Computed values

compound & space group & case & theory & remark & result \\
\hline
AgIn3P2Te2 & P-4m2 & - & r²SCAN + spin-orbit coupling & The undoped crystal's own electrons and holes change the coefficient by 10 μV/K or more up to 10¹⁹ per cm³ at 600 K and up to 10²⁰ at 900 K, and the second set's often at heavier doping and lower temperature too. Those values, of which some even have their sign reversed, hang on the gap, and on giving electrons and holes the same relaxation time. r2SCAN usually makes a gap too narrow. HSE06 gives these bands a gap of 0.60 eV & undoped carriers of each sign (300 K) 1.4e+16 per cm³; undoped carriers of each sign (600 K) 7.1e+17 per cm³; undoped carriers of each sign (900 K) 3.8e+18 per cm³ \\
MgPt(BO$_{3}$)$_{2}$ & R-3 & - & DFT-r2SCAN & - & strongest infrared line 1235 cm-1; strongest infrared line's intensity 6451 km/mol; total infrared intensity 8981 km/mol; highest polar longitudinal frequency 1382 cm-1 \\
Mg$_{4}$NiO$_{5}$ & C2/m & absolute temperature 300 K & r²SCAN+U & - & cubic forces at classical thermal displacements percent of harmonic 13; four phonon percent of heat carrying phonons scattering 6; tunnelling percent of conductivity 2 \\
Sr$_{3}$SeS$_{2}$ & P-3m1 & electrons & HSE06 + spin-orbit coupling & - & highest power factor over relaxation time (300 K) 10 ×10¹⁰ W/(m K² s); highest power factor over relaxation time (600 K) 29 ×10¹⁰ W/(m K² s); highest power factor over relaxation time (900 K) 52 ×10¹⁰ W/(m K² s) \\
Ba$_{2}$CuUO$_{6}$ & I4/m & absolute temperature 300 K & DFT-r2SCAN & - & cubic forces at classical thermal displacements percent of harmonic 15; four phonon percent of heat carrying phonons scattering 18; tunnelling percent of conductivity 16 \\
La2Ru5Ga9 & I4/mmm & - & DFT-r2SCAN & - & phonon energy below which half of the resistivity at 77 K lies 14 meV \\
Ca$_{5}$VN$_{5}$ & Pbcm & - & DFT-r2SCAN & - & rms displacement at 298 K (Ca, a) 0.078 Å; rms displacement at 298 K (Ca, b) 0.083 Å; rms displacement at 298 K (Ca, c) 0.082 Å; rms displacement at 298 K (V, a) 0.062 Å; rms displacement at 298 K (V, b) 0.060 Å; rms displacement at 298 K (V, c) 0.061 Å \\
Al2(HPO3)3 & P63/m & at 300 K & DFT-r2SCAN & - & frequency below which heat is carried in 100 nm grains (50%) 72 cm-1; frequency below which heat is carried in 100 nm grains (90%) 207 cm-1 \\